Simulation summary

HSE run on diamond cubic Si in Fd-3m, Pd on Si's site next to interstitial H, net spin 0 μB at charge +1 and 1 μB at charge 0 finished: trap level Et − Ev (0/+) = 0.44 eV, trap depth Ec − Et (0/+) = 0.70 eV
r²SCAN on r²SCAN+rVV10 geometries run on Si₃N₄ (amorphous, 4.3 NH₂ + 4.3 NH per nm²), surface N atom (bonded to 2 H and 2 Si; donating an H bond to Br; 1.0 Å below the adsorbate-free surface's top heavy atom) beside reacted HBr (split into Br (with no bond to the surface) and H (on N)), adsorbed at a surface density of 0.86 × 10¹⁴ per cm² (remark: one small patch, and a learned potential made the glass; the surface is metastable, as it has a lower form; other products may be lower) finished: net Bader charge of the nitrogen atom in the ground state = -1.77 e, Bader charge on N in the core-hole state, including the charge of the hole = -1.58 e
transition-state theory on r²SCAN+rVV10 run on a single W adatom on W(110) with Pd in a quarter of its top layer (remark: not checked against measurements; the added element's arrangement is assumed; the prefactor is assumed, and may be tenfold off) finished: exchange rate per path with a surface atom at 25 °C = 4.8e-05 s⁻¹, exchange rate per path with a surface atom at 100 °C = 0.10 s⁻¹, exchange rate per path with a surface atom at 250 °C = 660 s⁻¹, exchange rate per path with a surface atom at 400 °C = 84000 s⁻¹
ωB97M-V//ωB97X-D3(BJ) run on Br-loss channel forming SiF₂⁻ in DEA to gaseous SiF₂Br (remark: not checked against measurements) finished: thermodynamic threshold energy at 0 K = 1.49 eV
ωB97M-V//r²SCAN+rVV10 run on bare TiO₂-terminated tetragonal SrTiO₃(001), etch step *TiF + HF(g) → *TiF-F + H (on 1 O) (HF splitting its H-F bond; once the site has reacted with 1 HF), 1.21 nm² supercell (remark: not checked against measurements; a surface atom is also pulled from its site) finished: ΔE from the separated reactants to the product = -0.83 eV
rev-vdW-DF2 run on substitutional Ru on one Si site 3.0 Å below the Si-terminated NiSi₂(111) surface, Ru moves off-site on relaxation (remark: this method missed its lab check on pure metals) finished: substitution energy E_sub (Ru on the Si site, elemental solid reference states) = 0.42 eV, impurity segregation energy, E(this site) − E(same site type 4.6 Å deep) = 0.20 eV
RPBE ΔSCF on r²SCAN+rVV10 geometries run on distorted form of the adsorbate-free c-TaN(100) surface, surface Ta atom (bonded to 5 N, and to O of the adsorbate; 0.1 Å below the adsorbate-free surface's top heavy atom; Ta-N 1.96 to 2.72 Å, Ta-adsorbate O 1.92 Å) beside reacted O3 (split into 3 × O (on Ta)), adsorbed at a surface density of 0.65 × 10¹⁴ per cm² (remark: its lab check passed, but had no case like this; the thin slab distorts; the surface is metastable, as it has a lower form; the slab is probably too thin, so it may be 0.4 eV off; its calibration, in a metal, may not carry over; other products may be lower) finished: Ta 4f7/2 binding energy (referenced to the Fermi level, calibrated to one measured line) = 24.09 eV
r²SCAN+rVV10//rev-vdW-DF2 run on SiBrCl₃ on Si-terminated TiSi(210) (b < c < a setting) (remark: the same calculation in rev-vdW-DF2 missed its lab check) finished: ΔE_ads (negative for stable adsorption) = -0.67 eV, E_f (vs. HCl(g), SiH₄(g), HBr(g), H₂(g)) = -3.94 eV
B2GP-PLYP-D3(BJ)//ωB97X-D3(BJ) run on the gas-phase ion-pair formation e⁻ + AlH(iBu) → Al(iBu)⁺ + H⁻ + e⁻ (remark: not checked against measurements) finished: thermodynamic threshold energy at 0 K = 8.62 eV
r²SCAN run on hexagonal osmium in P6₃/mmc, isolated 4.97 nm thick (0001) slab, thickness of 23 atomic planes finished: geometry-optimised interlayer separation (layers 1 and 2 from the top) = 2.077 Å, geometry-optimised interlayer separation (layers 2 and 3 from the top) = 2.159 Å, geometry-optimised interlayer separation (layers 3 and 4 from the top) = 2.180 Å
rev-vdW-DF2//r²SCAN+rVV10 run on SiMe3F adsorbed on α-quartz SiO2(0001) with 9.7 geminal silanols per nm², non-dissociative adsorption, θ = 0.70 nm⁻² (remark: the same calculation in r2SCAN+rVV10 missed its lab check) finished: binding energy to the surface (negative if bound) = -0.39 eV
rev-vdW-DF2 run on adsorbate-free Co(0001) surface, ordered monolayer of the phosphonic acid C8H19O3P (R-PO(OH)2 → RPO3* + H2, R = octyl), grafting density 3.17 molecules/nm², 1 per simulation cell (remark: not checked against measurements) finished: monolayer formation energy per molecule from the uncoated substrate and the vapor (negative values favorable) = -1.73 eV, monolayer formation energy per unit area from the uncoated surface and the gas (negative if favourable) = -5.5 eV/nm², WF of the uncoated surface = 5.23 eV